Q: What does PBEsol ΔSCF on r2SCAN+rVV10 geometries give for a surface Co atom (bonded to 9 Co, and to Mo of the adsorbate; 0.2 Å below the adsorbate-free surface's top heavy atom) beside the adsorbed product of the step MoCl4* → MoCl3* + Cl* (earlier: MoCl5 dissociates at its bond to Cl) on pristine cobalt (0001) substrate (coverage 1.19 per nm²) (remark: its lab check passed, but had no case like this; the product may have lower forms; about the mean of a spin-split line)?
A: The cobalt 2p3/2 core-electron binding energy shift (ΔCEBE) from the same level in the substrate is 0.29 eV.

Task: estimate the r2SCAN molecular dynamics result for the recoil ejection of SiCl3 from the surface of H-covered Si(111) (one H on each first-layer Si) after incorporating 3.5 HCl units per nm² of surface (kick along the outward normal to the group SiCl3 as a whole, which has 1 Si-Si bond to the surface and whose Si lies 1.10 Å below the highest atom, 1.15 nm² cell at 0 K, one trajectory after a recoil of 3.779 eV).
Answer: potential energy gained by the system at time 22.79 fs 0.50 eV, potential energy gained by the system at time 49.19 fs 1.33 eV, potential energy gained by the system at time 82.19 fs 2.36 eV and potential energy gained by the system at time 137.19 fs 3.26 eV

Task: estimate the harmonic transition-state theory on RPBE//rev-vdW-DF2 result for CH3CH(C)NCHCNCCH2* → CH3CH(C)NCHCNCCH* + H* on Ni(111) (remark: close to its periodic image, so may depend on the cell's size).
Answer: log10 of the forward rate coefficient in s⁻¹ at 200 °C 8.3, log10 of the forward rate coefficient in s⁻¹ at 300 °C 9.2, log10 of the forward rate coefficient in s⁻¹ at 400 °C 9.9 and log10 of the reverse rate coefficient in s⁻¹ per surface site at 300 °C, for unit coverages of the reacting species 6.8

Q: What does harmonic transition-state theory on r2SCAN+rVV10//rev-vdW-DF2 give for the reaction Al(C2H5)(EtCp)* → Al(C2H5)* + (EtCp)* on Al/Co-terminated CoAl(110) (remark: the same calculation in rev-vdW-DF2 missed its lab check on barriers; the program warned about an electronic state; the saddle has no imaginary mode on a rigid slab; the energy of spin polarization is rev-vdW-DF2's; the slab's lower magnetic state isn't used)?
A: The log10 of the forward rate coefficient in s⁻¹ at 200 °C is 6.7, the log10 of the forward rate coefficient in s⁻¹ at 300 °C is 7.8 and the log10 of the forward rate coefficient in s⁻¹ at 400 °C is 8.6.

Task: estimate the rev-vdW-DF2 result for the decomposition of chemisorbed or physisorbed SiFI2 to surface-bound SiFI and I on Co/Si-terminated CoSi(100).
Answer: transition-state Si–I bond length for the bond being broken 4.41 Å, ν_imag of the transition state (magnitude, slab frozen) 19 1/cm, net Bader charge of the adsorbate at the transition state -0.13 e and zero-point energy contribution to the forward activation barrier -0.01 eV

Q: What does PBEsol ΔSCF on r2SCAN geometries give for an O atom (bonded to 3 Hf at 2.00 to 2.13 Å; 2.8 Å from the defect's centre; 4.2 Å into the monoclinic HfO2(010) from the electrode's outer plane) at F on O's site (2.0 Å into the monoclinic HfO2(010) from the electrode's outer plane) in a stack of monoclinic HfO2(010) slab contacted on both sides by TiN(001), with a surplus of 3.7 O atoms nm⁻² (remark: atoms' shifts narrowly missed their lab check; one small model of the interface; the shift's zero is unsure by a few tenths of an eV)?
A: The O 1s core-level shift relative to the mean binding energy 3 to 5.5 Å from the metal in defect-free monoclinic HfO2(010) is -0.07 eV, the initial-state O 1s binding-energy shift with respect to the mean peak position 3–5.5 Å from the metal in monoclinic HfO2(010) without the defect is -0.12 eV and the final-state relaxation contribution to the O 1s binding energy shift relative to the average for atoms 3 to 5.5 Å from the metal in pristine monoclinic HfO2(010) is 0.05 eV.

Q: What does B2GP-PLYP-D3(BJ)//ωB97X-D3(BJ) give for gaseous MoO2I2 (name: diiododioxomolybdenum) (remark: not checked against measurements)?
A: The vertical ionization potential is 9.84 eV, the adiabatic ionization energy is 9.82 eV and the EA_adiab is 2.57 eV.

Task: estimate the r²SCAN result for a Zn atom (bonded to 4 O; 3.98 Å from the defect) at interstitial H (charge -1; as H on metal; nearest metals Zn at 1.6 Å, Zn at 1.8 Å, Ga at 2.8 Å, Ga at 2.9 Å and Ga at 3.1 Å) in Ga-Zn-O in the amorphous phase (Ga:Zn at. ratio 1:2) (remark: such values missed their lab check; a learned potential made the glass; usually not the lowest form at this charge).
Answer: zinc-67 quadrupolar coupling C_Q 23.3 MHz and η_Q 0.88

Task: estimate the PBEsol ΔSCF on r2SCAN+rVV10 geometries result for a Cl atom (bonded to Al and 2 Ru of the surface; one of 2 alike) of reacted SiCl4 (split into Cl2Si (on Ru) and 2 × Cl (on Al and Ru)) on clean RuAl(110) (coverage 1.00 per nm²) (remark: not checked against measurements; other products may be lower).
Answer: Cl 2p3/2 binding energy shift relative to Cl bonded to Si in gas-phase SiCl4 (work function of the adsorbate-free surface added) -2.93 eV

Q: What does ωB97X-D3(BJ) give for the gas-phase reaction Ru(tmm)(CO)2 + SiH3NHSiH3 → RuH(N(SiH3)2)(tmm)(CO)2 (second reactant: a molecular model of an imide bridge; surface modeled: silicon nitride; tmm: trimethylenemethane) (remark: a species has a lower, rearranged form; a species is a high-lying triplet, not what would really form)?
A: The product H-N distance for the bond that was broken is 2.96 Å, the Mayer's bond order for the ruptured hydrogen-nitrogen bond in the reaction product is 0.00, the d(Ru–H) of the new bond in the product is 1.60 Å, the Mayer bond order of the product's new ruthenium–hydrogen bond is 0.84, the d(Ru–N) of the new bond in the product is 2.03 Å and the Mayer bond order of the product's new ruthenium–nitrogen bond is 0.76.

Task: estimate the ωB97M-V/SMD//B3LYP-D4 result for Si–N bond cleavage by HF2⁻ at Si(OH)2-NH in the Si(OH)2NH(SiH2NH)3 ring (silicon nitride cluster model) in aqueous solution (3 further explicit waters, etchant at 1 mol/L, associative path) (remark: this method missed its lab check).
Answer: electronic energy of the third saddle point (Si-N breaking) relative to the separated-reactant limit -54.9 kJ/mol and E_el(product complex) − E_el(separated reactants) -98.7 kJ/mol

Q: What does harmonic transition-state theory on optB88-vdW//rev-vdW-DF2 give for the reaction BC* → B* + C* on Al-terminated Al3Ti(110) (remark: the same calculation in rev-vdW-DF2 missed its lab check on barriers; the surface itself rearranges; the saddle has no imaginary mode on a rigid slab)?
A: The log10 of the reverse rate coefficient in s⁻¹ per surface site at 300 °C, for unit coverages of the reacting species is 10.0.

Q: What does r²SCAN give for interstitial H in amorphous In-Ga oxide (In:Ga = 3:1) (180-atom sample no. 6, Fermi level at the conduction band minimum, against ½H2) (remark: a learned potential made the glass; not checked against measurements)?
A: The site-minimum formation energy, charge +1 is -1.17 eV and the defect formation energy at the lowest-energy site (q = -1, only the hydride counted for q = -1) is 1.17 eV.

Q: What does PBE0-D3(BJ)//ωB97X-D3(BJ) give for the gas-phase dissociative electron attachment e⁻ + Ge(tBu)Cl3 → Ge(tBu)Cl2 + Cl⁻ (remark: not checked against measurements)?
A: The E_th (thermochemical, 0 K) is 0.42 eV.

Q: What does LDA give for polar orthorhombic (Pca21) Hf0.5Zr0.5O2 with uncompensated vacancies on 1.56% of the O sites (stress-free, one quasi-random Hf16Zr16O63 cell) (remark: not checked against measurements)?
A: The lattice parameter a is 5.197 Å, the b is 4.997 Å and the unit-cell edge c is 5.004 Å.

Q: What does ωB97M-V//r2SCAN+rVV10 give for EtCOOH adsorbed on fluorinated α-Al2O3(0001), with 15.3 bridging F per nm² (coverage 0.73 per nm², intact) (remark: not checked against measurements)?
A: The adsorption energy, defined as E(adsorbate/surface) − E(surface) − E(free adsorbate) is -0.38 eV.

Q: What does scalar-relativistic ωB97M-V give for an isolated pair of neutral Se and Mo atoms (lowest electronic state found, classical scattering by the repulsive part of the potential, by centre-of-mass energy) (remark: not checked against measurements)?
A: The elastic momentum-transfer cross section Q_m at 100 eV is 4.59 Å², the elastic momentum-transfer cross section Q_m at 300 eV is 2.88 Å², the elastic momentum-transfer cross section Q_m at 1000 eV is 1.53 Å² and the elastic momentum-transfer cross section Q_m at 3000 eV is 0.816 Å².

Q: What does r2SCAN+rVV10 give for a free-standing (112) film of 8 cation layers cut from tetragonal (P42/nmc) Hf0.5Zr0.5O2 (indexed on a 3.6 × 3.6 × 5.2 Å cell, Hf and Zr in alternate planes, with 2 × (O replaced by 2 F) on each face per 37 Å² cell) (remark: not checked against measurements)?
A: The size of the in-plane polar shift between the cation and anion sublattices in the middle of the film is 0.059 Å and the magnitude of the out-of-plane cation–anion polar displacement at the film center is 0.001 Å.

Q: What does r2SCAN-D4/SMD//B3LYP-D4 give for aqueous Ge-Si scission with HF2⁻ as the etching species (Ge(SiH3)2(OH)-SiH3 cluster for SiGe) (3 further explicit waters, etchant at 1 mol/L, direct path with no adduct) (remark: this method missed its lab check; a structure keeps a stray imaginary mode)?
A: The free energy of activation for Ge–F bond formation with Ge–Si bond cleavage and 2 hydrogen transfers at 25 °C, measured from the isolated reactants is 143.0 kJ/mol.

Task: estimate the r2SCAN+rVV10 with HSE06 band edges result for interstitial W in trigonal Te (P3121) (with the pure elements as reservoirs) (remark: an unsure finite-size correction; a lower state may be missing; not checked against measurements).
Answer: energy of defect formation with the Fermi level at the gap centre 2.81 eV and thermodynamically stable charge state at E_F = E_VBM + E_g/2 1 e

Q: What does r²SCAN give for titanium substituting for silicon complexed with an interstitial nitrogen atom in 4H-silicon carbide (4H polytype, charge -1, Cs symmetry, atom: the defect's N, with 1 C, 1 Si and 1 Ti as neighbours)?
A: The Einstein frequency along the stiffest axis (all other atoms fixed) is 1206 1/cm, the Einstein wavenumber along the intermediate principal axis (all other atoms fixed) is 751 1/cm and the Einstein wavenumber along the softest principal axis (all other atoms fixed) is 301 1/cm.

Q: What does HSE06+rVV10 on r2SCAN+rVV10 geometries give for one Mo atom on free-standing monolayer 1H-MoS2 with two neighbouring empty S columns (remark: not checked against measurements; a lower path may be missing; leaving the opening costs more)?
A: The activation energy for penetration of the sheet from the site where it lands is 1.92 eV and the penetration barrier through the sheet from the most stable site is 2.15 eV.

Task: estimate the ωB97M-V//ωB97X-D3(BJ) result for the gas-phase dissociation FeOF2 → FeOF + F (remark: not checked against measurements; the double hybrid and the other functionals disagree; a ground state's spin is unsure).
Answer: 0 K bond dissociation energy 3.43 eV

Task: estimate the transition-state theory on r2SCAN+rVV10 result for the reaction O-H* + HfCp(OMe)3 → O-Hf(C5H5)(OMe)2* + MeOH (with further changes of bonds; HfCp(OMe)3 = (cyclopentadienyl)trimethoxohafnium) on O-terminated TiN(111) with 1 ML O on the sites of the next N layer and H on 1/3 of the O atoms (0.93 nm² cell, gas at 10 Pa) (remark: this method missed its lab check on sticking probabilities; an upper limit; crowded by its periodic images; no saddle was found; other bonds change too).
Answer: base-10 logarithm of the per-site net rate in s⁻¹ at 150 °C, assuming no competing reactions 4.1, base-10 logarithm of the per-site net rate in s⁻¹ at 250 °C, assuming no competing reactions 4.1, base-10 logarithm of the per-site net rate in s⁻¹ at 350 °C, assuming no competing reactions 4.1 and base-10 logarithm of the per-site net rate in s⁻¹ at 450 °C, assuming no competing reactions 4.0

Q: What does r2SCAN+rVV10//rev-vdW-DF2 give for IrF(ads) on O-precovered Ir(111) with an O areal density of 7.8 × 10^14 cm⁻² (1.03 nm² cell) (remark: the same calculation in rev-vdW-DF2 missed its lab check on clean surfaces)?
A: The formation energy relative to Ir(s), HF(g) and H2(g) is 1.72 eV and the adsorption energy difference from the bare surface (positive if weaker) is 1.07 eV.

Task: estimate the HSE06 ΔSCF result for a Zn atom (bonded to 4 O at 1.93 to 2.16 Å; 2.2 Å from the defect's centre; 6.8 Å into the amorphous InGaZnO4 from the interface) at an O vacancy (charge 0; 6.5 Å into the amorphous InGaZnO4 from the interface) in a stack of amorphous HfO2/amorphous InGaZnO4 heterostructure (remark: atoms' shifts narrowly missed their lab check; one small model of the interface).
Answer: Zn 2p BE shift vs. the same atom without the defect 0.44 eV

Q: What does r²SCAN give for the substitutional Mn-Mn pair on Al sites in aluminum (#225) (108-site supercell, 3.96 Å apart, on lattice sites 3.99 Å apart, sharing 4 host neighbours, parallel moments)?
A: The relaxation volume difference ΔΩ_rel (pair minus sum of isolated defects) is 0.7 Å³, the maximum host-atom displacement is 0.05 Å, the Mn Bader charge is -0.36 e, the d_min(Mn-Al) is 2.77 Å and the displacement of Mn from the ideal lattice site is 0.02 Å.

Task: estimate the transition-state theory on r2SCAN+rVV10 result for the reaction [C2H3O2]* + Hf(NO3)4 → NO3* + [C2H3O2]Hf(NO3)3* at a full inhibitor layer of acetic acid (bound by AcOH → C2H3O2* + ½ H2; 7.4 per nm²) on clean (110) surface of tungsten (1.48 nm² cell, gas at 10 Pa) (remark: not checked against measurements; from a constrained structure, not a true saddle; the adsorbed precursor is ionized, so this holds only at about one per cell; the final products' energy is unknown; with estimated vibrations).
Answer: base-10 logarithm of the per-site net rate in s⁻¹ at 150 °C, assuming no competing reactions -42.0, base-10 logarithm of the per-site net rate in s⁻¹ at 250 °C, assuming no competing reactions -34.5 and base-10 logarithm of the per-site net rate in s⁻¹ at 350 °C, assuming no competing reactions -29.4

Q: What does HSE06 give for magnesium substituting for silicon complexed with a vacant nitrogen site in beta-silicon nitride (charge -2, spin 1/2, on the N site with 3 Si at a mean 1.73 Å, about Cs symmetry, nucleus: N with 3 Si at 1.72 to 1.78 Å, 1.78 Å from the atom with the most spin, mean of 2 alike)?
A: The ¹⁴N HFC principal value A_ii (lowest in magnitude) is 16.8 MHz, the ¹⁴N principal hyperfine coupling constant (middle by magnitude) is 17.0 MHz, the principal ¹⁴N hyperfine coupling constant of largest magnitude is 23.1 MHz and the core contribution to A_iso(¹⁴N) is -1.60 MHz.

Q: What does r2SCAN-D4//PBE0-D3(BJ) give for the gas-phase reaction WCl5(OSiMe3) → WCl5 + OSiMe3 (remark: not checked against measurements; spin-orbit coupling is treated only roughly)?
A: The bond-breaking enthalpy at 298 K is 346.7 kJ/mol.

Task: estimate the r²SCAN result for an O atom (bonded to 3 In; 3.49 Å from the defect) at an O vacancy holding two H (charge 0; as two H on metals; the missing O was bonded to 2 In and 1 Ga; nearest metals Ga at 1.8 Å, In at 2.3 Å, In at 2.4 Å, Ga at 3.2 Å and Ga at 3.4 Å) in reduced-density amorphous InGaZnO4 (ρ = 5.24 g cm⁻³) (remark: not checked against measurements; a learned potential made the glass; with the core hole its sign may differ).
Answer: initial-state chemical shift of the O 1s binding energy from its mean in the defect-free film 0.12 eV and initial-state ΔBE(O 1s) vs. the same atom without the defect -0.01 eV

Q: What does r²SCAN give for interstitial H in monoclinic ZrO2 (P21/c) (charge +1, atom: O with 1 H at 0.98 Å, 3 Zr at 2.21 to 2.30 Å and 1 O at 2.61 Å, 1.0 Å from the defect)?
A: The ground-state partial charge on oxygen from Bader analysis is -1.34 e and the shift in the QTAIM atomic charge of O from its value in the defect-free crystal is -0.04 e.